Calculated properties

- MoS3 (space group Pnma, No. 62), -1.2% biaxial strain parallel to (001): rev-vdW-DF2 reciprocal of the direction-averaged inverse hole effective mass 0.796 m_e, strain energy per atom 1.420 meV atom⁻¹, average in-plane stress (tensile positive) -0.685 GPa
- Rb2I3BrF2 (space group I4mm, No. 107): DFT (PBEsol) conduction-band effective mass 0.34 m_e
- TiZrCN (space group R3m, No. 160), -2.4% uniaxial strain parallel to [1-100]: PET-OMAD-S (machine-learned potential) volume per atom 11 A^3/atom
- La2GeBr2 (space group P-3m1): PET-OMAD-S+D3(BJ) (machine-learned potential) (remark: doubtful: it relaxed to a cell whose proportions differ from the given one's by over 8%) Hill shear modulus 13.57 GPa, polycrystalline Young's modulus (Hill) 35.74 GPa, elastic stiffness coefficient c11 64.03 GPa, elastic stiffness coefficient c12 36.49 GPa, elastic stiffness coefficient c13 31.01 GPa, elastic stiffness coefficient c33 26.98 GPa
- VPtSSe3 (space group P3m1, No. 156): DFT (r2SCAN) calculated energy gap 0.0 eV
- MgSnSe2 (space group P4/mmm, No. 123): BEEF-vdW formation enthalpy -0.8 eV per atom
- PbCdSe2 (space group P3m1, No. 156): DFT (PBEsol) conduction-band effective mass 0.34 m_e
- Pb7SiC4 (space group P3m1, No. 156), at 4 GPa: rVV10 N(E) within ~0.4 eV of EF 0.349 states/eV per atom
- ScTi4Al5 (space group P4/mmm, No. 123): MS0 net magnetization 0.0 μB/atom
- Mo2NbSnS8 (space group Amm2, No. 38), -0.8% uniaxial strain parallel to [001]: HSE06+D3(BJ) volume per atom 18 A^3/atom
- Ba2SrY3Ag3Ga3 (space group Imm2, No. 44): SevenNet-0 (machine-learned potential) formation enthalpy -0.3 eV per atom
- Mo4Rh8Co3Ni (space group Cm, No. 8): vdW-DF-cx N(E) within ~0.4 eV of EF 0.899 states/eV per atom, spin polarization near the Fermi level -2.78 %, largest atomic spin magnetic moment 0.711 Bohr magnetons